Calculated properties

Within r²SCAN, RuAl (CsCl prototype), Σ3 (111)[1-10] symmetric tilt grain boundary, W on Al site (replacing the most tightly squeezed aluminum atom, one solute atom for every 0.62 nm²) (remark: not checked against measurements) is found to have a solute segregation energy, referenced to a substitutional site in bulk RuAl (negative values favour segregation) of 0.69 eV.